Simulation summary

| crystal | space group | system | method | remark | result |
|---|---|---|---|---|---|
| m-HfO₂ | - | F–Lu complex (F_O–Lu_Hf), on the O site with 3 Hf neighbours at a mean 2.08 Å, net spin 0 μB at charge 0 and 1 μB at charge -1 | HSE06 | depends on the cell's size | acceptor ionization energy (1−/0) 5.66 eV; trap depth E_c − E_t (1−/0) 0.05 eV |
| low quartz (SiO₂) | - | Zr–F complex (Zr_Si–Fᵢ), in its lowest form at each charge | DD-r2SCAN | not checked against measurements | acceptor ionization energy (1−/0) 3.60 eV; pressure coefficient of the (0/-1) transition level relative to the valence band maximum 114 meV/GPa; d[E_C − ε(0/-1)]/dP 15 meV/GPa |
| α-Al₂O₃ | R3̄c, #167 | C–vacancy complex (C_O–V_O), net spin 1 μB at charge +3 and 0 μB at charge +2 | r2SCAN | it has rearranged away from the named sites; one charge is never the lowest (negative U); this method missed its lab check | trap level E_t − E_v (2+/3+) 1.42 eV; trap depth E_c − E_t (2+/3+) 5.73 eV |
| zircon-type ZrSiO₄ | - | F–vacancy complex (F_O–V_Zr), in its lowest form at each charge | DD-r2SCAN | not checked against measurements | trap level E_t − E_v (3−/1−) 2.47 eV; pressure coefficient of the (-1/-3) transition level relative to the valence band maximum 16 meV/GPa; d[E_C − ε(-1/-3)]/dP 11 meV/GPa |
| B1 PbS | - | Si-on-S substitution (Si_S) | r2SCAN+rVV10 with HSE06 band edges | spin-orbit coupling matters here, and is left out; this method missed its lab check | trap level E_t − E_v (2−/1−) 0.16 eV; trap depth E_c − E_t (2−/1−) 0.65 eV |
| trigonal YOF | - | Fe-on-Y substitution (Fe_Y) | r2SCAN with HSE06 band edges | less sure for a partly filled d or f shell; the host's gap may be too narrow; this method missed its lab check | acceptor ionization energy (1−/0) 3.95 eV; trap depth E_c − E_t (1−/0) 2.69 eV; trap level E_t − E_v (2−/1−) 5.62 eV; trap depth E_c − E_t (2−/1−) 1.01 eV |
| rutile TiO2 | P42/mnm | Mn on Ti's site, net spin 3 μB at charge 0 and 4 μB at charge -1 | HISS | depends on the cell's size; this method missed its lab check | acceptor ionization energy (1−/0) 1.75 eV; trap depth E_c − E_t (1−/0) 2.41 eV |
| ceria (CeO2) | - | Ru-for-Ce substitution | DD-RSH-CAM | less sure for a partly filled d or f shell; r2SCAN misplaces the host's 4f levels | trap level E_t − E_v (2+/3+) 0.81 eV; trap depth E_c − E_t (2+/3+) 4.33 eV; trap level E_t − E_v (1+/2+) 2.21 eV; trap depth E_c − E_t (1+/2+) 2.93 eV; trap level E_t − E_v (1−/1+) 2.58 eV; trap depth E_c − E_t (1−/1+) 2.56 eV |
| GaAlSb2 | P-4m2 | O on Sb's site, an ordered alloy | DD-RSH-CAM | spin-orbit coupling matters here, and is left out; this method missed its lab check | trap level E_t − E_v (1−/1+) 0.54 eV; trap depth E_c − E_t (1−/1+) 0.62 eV |
| HfZrO₄ | P1̄, #2 | Re-on-Zr substitution (Re_Zr), an ordered alloy | HSE06 | spin-orbit coupling matters here, and is left out; less sure for a partly filled d or f shell; a charge may not be stable; the host's gap may be too narrow | acceptor ionization energy (1−/0) 4.75 eV; trap depth E_c − E_t (1−/0) 0.70 eV; trap level E_t − E_v (2−/1−) 4.87 eV; trap depth E_c − E_t (2−/1−) 0.58 eV |
| ZnO | - | Ag–vacancy complex (Ag_Zn–V_Zn), net spin 2 μB at charge +1 and 1 μB at charge 0 | HSE06 | the spin is unsure | trap level E_t − E_v (0/1+) 0.21 eV; donor ionization energy (0/1+) 2.33 eV |
| Mn on B's site in free-standing monolayer h-BN | - | - | rev-vdW-DF2 | such values missed their lab check | trap level E_t − E_v (0/1+) 0.60 eV; (+1/0) charge transition level relative to the vacuum level -5.38 eV; acceptor ionization energy (1−/0) 3.12 eV; (0/-1) charge transition level relative to the vacuum level -2.86 eV |
| cuprite Cu₂O | - | Cl-on-O substitution (Cl_O), net spin 0 μB at charge +1 and 1 μB at charge 0 | HSE06 | it has rearranged away from the named sites; one charge is never the lowest (negative U) | trap level E_t − E_v (0/1+) 1.37 eV; donor ionization energy (0/1+) 0.67 eV |
| luzonite Ga3AlAs4 | P-43m | Pd on Al's site, an ordered alloy | r2SCAN with HSE06 band edges | less sure for a partly filled d or f shell | trap level E_t − E_v (0/1+) 0.30 eV; donor ionization energy (0/1+) 1.37 eV; acceptor ionization energy (1−/0) 0.74 eV; trap depth E_c − E_t (1−/0) 0.93 eV; trap level E_t − E_v (2−/1−) 1.26 eV; trap depth E_c − E_t (2−/1−) 0.41 eV |
| rhombohedral BaTiO₃ | - | In-on-Ti substitution (In_Ti) | DD-RSH-CAM | set by a bond between the host's own atoms, which hardly bind the guest; this method missed its lab check | trap level E_t − E_v (1−/1+) 1.25 eV; trap depth E_c − E_t (1−/1+) 3.94 eV |
| MgZn7Se8 | F-43m | Er on Zn's site, an ordered alloy, on the 4b site with 4 Se neighbours at a mean 2.47 Å | r2SCAN with HSE06 band edges + a hydrogenic model with r2SCAN's band mass | the host's gap may be too narrow; this method missed its lab check; 4f levels left out | trap level E_t − E_v (0/1+) 2.47 eV; donor ionization energy (0/1+) 0.02 eV |
| beta-Si₃N₄ | - | Al–B complex (Al_Si–B_Si), in its lowest form at each charge | r2SCAN | the pair may not be bound; not checked against measurements | trap level E_t − E_v (2−/1−) 1.21 eV; pressure coefficient of the (-1/-2) transition level relative to the valence band maximum 2 meV/GPa; d[E_C − ε(-1/-2)]/dP 12 meV/GPa |
| rhombohedral AlF₃ | - | Nb-on-Al substitution (Nb_Al) | HSE06 | less sure for a partly filled d or f shell; the host's gap may be too narrow | trap level E_t − E_v (1+/2+) 3.75 eV; trap depth E_c − E_t (1+/2+) 6.79 eV; trap level E_t − E_v (0/1+) 5.95 eV; donor ionization energy (0/1+) 4.59 eV; acceptor ionization energy (1−/0) 8.74 eV; trap depth E_c − E_t (1−/0) 1.80 eV |
| TeZn | - | K-on-Zn substitution | HSE06 | not converged with the cell's size; spin-orbit coupling matters here, and is left out; a charge may not be stable; not checked against measurements | trap level E_t − E_v (0/1+) 0.35 eV; donor ionization energy (0/1+) 1.97 eV |
| BiSbTe3 | P2/m | Ag on Bi's site, an ordered alloy | r2SCAN+rVV10 with HSE06 band edges + a hydrogenic model with r2SCAN's band mass | an unsure finite-size correction; spin-orbit coupling matters here, and is left out; less sure for a partly filled d or f shell; this method missed its lab check | acceptor ionization energy (1−/0) 0.00 eV; trap depth E_c − E_t (1−/0) 0.60 eV; trap level E_t − E_v (2−/1−) 0.00 eV; trap depth E_c − E_t (2−/1−) 0.60 eV |
| alpha-Ga₂O₃ | - | Pd interstitial (Pdᵢ) | r2SCAN with HSE06 band edges | a lower state may be missing; less sure for a partly filled d or f shell; a charge may not be stable; the host's gap may be too narrow | trap level E_t − E_v (1+/2+) 3.38 eV; trap depth E_c − E_t (1+/2+) 1.26 eV; trap level E_t − E_v (0/1+) 3.52 eV; donor ionization energy (0/1+) 1.11 eV |
| substitutional defect Si_S in an unsupported 1T-ZrS₂ sheet one monolayer thick | - | - | dielectric-dependent range-separated hybrid r2SCAN | depends on the cell's size; a charge is only barely stable; such values missed their lab check | trap level E_t − E_v (0/1+) 1.98 eV; donor ionization energy (0/1+) 0.88 eV; (+1/0) charge transition level relative to the vacuum level -5.53 eV |
| rhombohedral Bi₂Se₃ | R3̄m, #166 | Ge-on-Se substitution (Ge_Se), on the 6c site with 3 Bi neighbours at a mean 2.85 Å | DD-RSH-CAM | spin-orbit coupling matters here, and is left out; a less sure level; a charge may not be stable; this method missed its lab check | trap level E_t − E_v (2−/0) 0.63 eV; trap depth E_c − E_t (2−/0) 0.11 eV |
| Sn interstitial in amorphous SiBCN with an H content of 8% | - | mean over cells' lowest sites | HSE06 on r2SCAN geometries | not checked against measurements; the glass is a bond-switching model; the guest binds to a flaw of the glass in some cells; a charge between them is left out, as it didn't stay on the guest | trap level E_t − E_v (2+/4+) 0.08 eV; trap level E_t − E_v (0/2+) 1.08 eV |
| Zn2SnO4 | P4122 | Na on Sn's site | r2SCAN with HSE06 band edges | a charge may not be stable; the host's gap may be too narrow; the carriers probably lie mostly on the host's atoms | acceptor ionization energy (1−/0) 1.63 eV; trap depth E_c − E_t (1−/0) 1.64 eV; trap level E_t − E_v (2−/1−) 1.73 eV; trap depth E_c − E_t (2−/1−) 1.54 eV |
| monoclinic ZrO₂ | - | interstitial Zr (Zrᵢ), net spin 1 μB at charge +3 and 0 μB at charge +2 | HSE06 | - | trap level E_t − E_v (2+/3+) 3.68 eV; trap depth E_c − E_t (2+/3+) 1.61 eV |
| monoclinic As₂Se₃ | P2₁/c, #14 | Al interstitial (Alᵢ) | DD-RSH-CAM | a lower state may be missing; this method missed its lab check | trap level E_t − E_v (1−/1+) 1.33 eV; trap depth E_c − E_t (1−/1+) 0.82 eV |
| cubic Sc2O3 | Ia-3 | N on O's site next to Zr on Sc's site, in its lowest form at each charge | r2SCAN | its two charges lie on unlike sites or axes; one charge would lose its carrier to a band; not checked against measurements | trap level E_t − E_v (2−/0) 4.63 eV; pressure coefficient of the (0/-2) transition level relative to the valence band maximum 19 meV/GPa; d[E_C − ε(0/-2)]/dP -10 meV/GPa |
| 4H-SiC | - | Ti–vacancy complex (Ti_Si–V_Si), in its lowest form at each charge | DD-r2SCAN | not checked against measurements | trap level E_t − E_v (3−/2−) 2.88 eV; pressure coefficient of the (-2/-3) transition level relative to the valence band maximum 4 meV/GPa; d[E_C − ε(-2/-3)]/dP -1 meV/GPa |
| cubic InAl₃P₄ | P4̄3m, #215 | Ti-on-Al substitution (Ti_Al), an ordered alloy | r2SCAN with HSE06 band edges | less sure for a partly filled d or f shell; the host's gap may be too narrow; this method missed its lab check | trap level E_t − E_v (0/1+) 1.15 eV; donor ionization energy (0/1+) 1.25 eV; acceptor ionization energy (1−/0) 2.07 eV; trap depth E_c − E_t (1−/0) 0.33 eV |
| cubic Y2O3 | Ia-3 | interstitial H, net spin 0 μB at charge +1 and 1 μB at charge 0 | r2SCAN | one charge is never the lowest (negative U); this method missed its lab check | trap level E_t − E_v (0/1+) 4.30 eV; donor ionization energy (0/1+) 0.37 eV |
| rhombohedral LaAlO₃ | R3̄c, #167 | N-on-O substitution (N_O), net spin 2 μB at charge +1 and 1 μB at charge 0 | DD-r2SCAN | one charge is never the lowest (negative U); the spin is unsure | trap level E_t − E_v (0/1+) 1.74 eV; donor ionization energy (0/1+) 4.51 eV |